Calculated properties

compound; symmetry; case; method; remark; result; lab value
K2PtS2; Cmc21; at 2 GPa; DD-r2SCANH; -; computed VBM–CBM gap 3.0 eV; -
MgCdHgZnTe₄; Pm; -; HSE06; -; "cell length a 6.415 Å; lattice parameter b 4.550 Å; cell parameter along the c axis 9.119 Å; density 5.695 g cm⁻³; mean nearest-neighbour distance 2.740 Å; lattice parameter β (conventional cell) 90.01 deg"; -
Ba₂Cu₃S₅; Cmmm; (001)-plane biaxial strain: +3%; N12; -; "DOS within ~0.2 eV of E_F 0.385 states/eV per atom; energy difference ΔE with respect to the unstrained lattice 17.96 meV/atom; mean in-plane normal stress in the tension-positive convention 4.079 GPa"; -
Mg₂Zn₃SSe₄; R3m; -; PET-OMat-S (machine-learned potential); -; "C44 17.29 GPa; Poisson's ratio (Voigt–Reuss–Hill average) 0.318; polycrystalline longitudinal sound velocity 4.461 km/s; polycrystalline shear wave velocity 2.307 km/s; Θ_D (elastic) 265.9 K"; -
SrCaO₂; P4/nmm; m/n superlattice, m = 2, n = 2; r²SCAN; -; "density 4.229 g cm⁻³; mean nearest-neighbour distance 2.408 Å; cell length a 3.546 Å; cell parameter along the c axis 9.972 Å; mean Sr–neighbor distance (6 nearest neighbors) 2.536 Å; mean Ca–neighbor distance (6 nearest neighbors) 2.469 Å"; -
PtTiCuAl; P4₂/mmc; -; HISS; -; computed VBM–CBM gap 0.0 eV; -
beta-NiMn; -; +4.5% [111] uniaxial strain, lateral dimensions fixed; r²SCAN; -; computed VBM–CBM gap 0.0 eV; unstrained NiMn (L1_0, P4/mmm): band gap 0 eV (a metal, no gap)
TiTaGaC; P-3m1; +1.5% biaxial strain in the (0001) plane; HSE06; -; "DOS within ~0.2 eV of E_F 0.261 states/eV per atom; energy difference ΔE with respect to the unstrained lattice 7.820 meV/atom; mean in-plane normal stress in the tension-positive convention 5.571 GPa"; -
ScMo5; P4/mmm; -; SOGGA; -; V/N 16 Å³/atom; -
HfV₃P₂; I4mm; +1.5% equibiaxial strain in (110), other strain components zero; HISS; -; "DOS within ~0.2 eV of E_F 0.422 states/eV per atom; energy difference ΔE with respect to the unstrained lattice 10.26 meV/atom; mean in-plane normal stress in the tension-positive convention 7.652 GPa"; -
Pd₂Cd₅Cu; Cmmm; using the Pd₂Cd₅Au cell parameters; PET-OMat-S (machine-learned potential); doubtful: it relaxed to a cell whose proportions differ from the given one's by over 8%; lowest optical phonon frequency at Γ (imaginary shown as negative) 15.18 cm^-1; -
Hf₄AsSnN₂; P6̄m2; -; r²SCAN; -; "density 12.15 g cm⁻³; mean nearest-neighbour distance 2.419 Å; cell length a 3.346 Å; cell parameter along the c axis 13.19 Å; mean bond length between the As site and its 12 nearest neighbours 3.016 Å"; -
Zn₃PbTe₄; P4̄3m; -; r²SCAN; -; "density 5.741 g cm⁻³; mean nearest-neighbour distance 2.744 Å; cell length a 6.417 Å; mean Zn–neighbor distance (4 nearest neighbors) 2.700 Å; mean Pb–neighbor distance (4 nearest neighbors) 3.054 Å"; -
K₂LiScI₂Br₄; I4/m; (110)-plane biaxial strain: +1.5%; DD-r2SCANH; -; computed VBM–CBM gap 5.5 eV; -
InBr2I; P63/mmc; -; MVS; -; direction-averaged hole mass m_h (harmonic mean) 1.351 m0; -
Ir₄Cu₃; R3; at 10 GPa; CHGNet 0.3.0 (machine-learned potential); without LO-TO splitting; highest-frequency Γ mode without LO–TO splitting 203 cm^-1; -